According to DFT-PBEsol, InGaB₂N₄ in I4̄2m (at 1.5 GPa) (remark: without LO-TO splitting) has a highest phonon wavenumber at q = 0 (without LO–TO splitting) of 902 cm-1.
At the DFT (r2SCAN) level, K₂TlVSe₄ in I4̄2m (at 1 GPa) (remark: without LO-TO splitting) shows a highest phonon wavenumber at q = 0 (without LO–TO splitting) of 378 cm-1.
According to PBE0, Ca₄N₂HCl in R3̄m (remark: without LO-TO splitting) has a highest phonon wavenumber at q = 0 (without LO–TO splitting) of 830 cm-1.
At the PET-MAD-S 1.6 (machine-learned potential) level, Pt₂CuAl in I4/mmm (remark: without LO-TO splitting) shows a highest phonon wavenumber at q = 0 (without LO–TO splitting) of 267 cm-1.
At the DFT (r2SCAN) level, In₂Al₃P₂Sb₃ in R3m (remark: without LO-TO splitting) shows a highest phonon wavenumber at q = 0 (without LO–TO splitting) of 429 cm-1.
At the DFT (LDA) level, 2H-metallic silver (remark: without LO-TO splitting) shows a highest phonon wavenumber at q = 0 (without LO–TO splitting) of 182 cm-1.
According to DFT (r2SCAN), Y₃Sc₂AlN₆ in P3m1 (remark: without LO-TO splitting) has a highest phonon wavenumber at q = 0 (without LO–TO splitting) of 653 cm-1.
At the GFN1-xTB (tight binding) level, ordered Ga₀.₇₅Al₀.₂₅N in R3m (+1.6% uniaxial strain along [11-20]) (remark: without LO-TO splitting) shows a highest phonon wavenumber at q = 0 (without LO–TO splitting) of 525 cm-1.
At the SevenNet-l3i5 (machine-learned potential) level, Cd₄Zn₃S₆Se in R3m (remark: without LO-TO splitting) shows a highest phonon wavenumber at q = 0 (without LO–TO splitting) of 309 cm-1.
According to DFT (r2SCAN), ScIn₂GaN₄ in C2/m (remark: without LO-TO splitting) has a highest phonon wavenumber at q = 0 (without LO–TO splitting) of 619 cm-1.
According to hybrid DFT (HSE06), Ti₄P₅ in I4/m (remark: without LO-TO splitting) has a highest phonon wavenumber at q = 0 (without LO–TO splitting) of 379 cm-1.
At the DFT (r2SCAN) level, Zn5S2Se3 in Imm2 (-2.4% uniaxial strain along [010]) (remark: without LO-TO splitting) shows a highest phonon wavenumber at q = 0 (without LO–TO splitting) of 334 cm-1.